First-principles data

At the r2SCAN+rVV10 level, the InSe/PdSe2 vdW heterojunction shows an interface dipole energy of -0.05 eV.
At the r2SCAN+rVV10 level, orthorhombic ScGe2(010)/cubic Cu3TaS4(100) shows an interface dipole potential of -1.41 eV.
According to r2SCAN+rVV10, hexagonal MoN(10-10)/cubic KZnF3(100) has an interface dipole potential of 1.11 eV.
According to r2SCAN+rVV10, Fm-3m Pt(111) on P3121 GeO2(10-11) has an interface dipole potential of -0.32 eV.
According to r2SCAN+rVV10, cubic RuAl(111)/cubic ZrO2(111) has an interface dipole potential of 0.19 eV.
At the r2SCAN+rVV10 level, P63mc GaN(10-10) on R3m Sb2TeSe2(0001) shows an interface dipole potential of 0.43 eV.
At the r2SCAN+rVV10 level, cubic TmAu(110)/trigonal GaAsO4(01-12) shows an interface dipole potential of -1.23 eV.
At the r2SCAN+rVV10 level, hexagonal NbN(10-10)/cubic Cu3NbSe4(100) shows an interface dipole potential of -0.31 eV.
According to r2SCAN+rVV10, the Bi2Se3/In2Se3-oct vdW heterojunction has an interface dipole energy of -0.103 eV.
At the r2SCAN+rVV10 level, tetragonal NbP(001)/hexagonal BaNiO3(11-20) shows an interface dipole potential of 0.28 eV.
At the r2SCAN+rVV10 level, tetragonal Zr3Te(100)/cubic MgO(100) shows an interface dipole potential of 1.56 eV.
According to r2SCAN+rVV10, I41md NbAs(001) on Pnnm RuSb2(101) has an interface dipole potential of -0.05 eV.
According to r2SCAN+rVV10, cubic GeTe(110)/orthorhombic AgCuS(010) has an interface dipole potential of -0.62 eV.
According to r2SCAN+rVV10, cubic YRh2(100)/cubic Cu3VS4(100) has an interface dipole potential of -0.87 eV.
According to r2SCAN+rVV10, orthorhombic Ir2Si(001)/rhombohedral Sb2TeSe2(0001) has an interface dipole potential of 0.55 eV.
According to r2SCAN+rVV10, the Bi2Te3/ZrNI vdW heterojunction has an interface dipole energy of 0.08 eV.
At the r2SCAN+rVV10 level, monoclinic Ni3Sn4(100)/orthorhombic BiNbO4(100) shows an interface dipole potential of 0.10 eV.
According to r2SCAN+rVV10, cubic SrMg(110)/trigonal GeO2(10-11) has an interface dipole potential of -1.45 eV.
According to r2SCAN+rVV10, the PtTeS/MoS2 vdW heterojunction has an interface dipole energy of 0.11 eV.
At the r2SCAN+rVV10 level, the BiTeCl/In2Se3-oct vdW heterojunction shows an interface dipole energy of -0.039 eV.
At the r2SCAN+rVV10 level, the antimonene/BiClTe vdW heterojunction shows an interface dipole energy of 0.014 eV.
According to r2SCAN+rVV10, hexagonal SrAg5(0001)/rhombohedral Al6Ge5(10-11) has an interface dipole potential of -0.73 eV.
According to r2SCAN+rVV10, rhombohedral Sb2TeSe2(0001)/rhombohedral AlF3(01-12) has an interface dipole potential of -0.22 eV.
According to r2SCAN+rVV10, rhombohedral GeTe(11-20)/cubic KBr(100) has an interface dipole potential of 0.39 eV.